First-principles data

- Si3H8* → SiH3SiH2* + SiH3* on Si-terminated Mo3Si(110) with 3.0 CO nm⁻² preadsorbed, slab cell with a surface area of 1.35 nm²: rev-vdW-DF2 Si···Si distance in the TS, breaking bond 3.26 Å, imaginary frequency of the transition state (magnitude, rigid slab) 106 cm⁻¹, net QTAIM charge on the adsorbate in the transition state -0.35 e, ΔE_ZPE‡ for the forward reaction 0.01 eV